Formula; Space group; Theory; Remark; Highest phonon wavenumber at q = 0 (without LO–TO splitting) [cm^-1]
FePd8; I4/mmm; SevenNet-l3i5 (machine-learned potential); without LO-TO splitting; 193
Co2Pb5; R-3m; MACE-MPA-0 (machine-learned potential); without LO-TO splitting; 171
C3H3BrN2Se3; P2_1/m; MACE-MPA-0+D3(BJ) (machine-learned potential); "doubtful: it relaxed to a cell whose proportions differ from the given one's by over 8%; without LO-TO splitting"; 3069
MgHgZn2S4; I-42m; MACE-MPA-0 (machine-learned potential); without LO-TO splitting; 333